Computed values

compound & system & functional & remark & result \\
\hline
a-LaAlO3 & niobium dopant on an aluminum site & HSE06 hybrid DFT & this method failed its lab check; a learned potential made the glass & site-to-site standard deviation of the ε(+2/+1) transition level relative to the valence band maximum 0.38 eV; site-to-site standard deviation of the ε(+1/0) transition level relative to the valence band maximum 0.29 eV; site-to-site standard deviation of the ε(0/-1) transition level relative to the valence band maximum 0.29 eV \\
a-Ge–Ti–O (20.3 at.% Ge, 13 at.% Ti and 66.7 at.% O) & - & r²SCAN+rVV10 & a learned potential made the glass & volumetric mass density 3.74 g cm⁻³ \\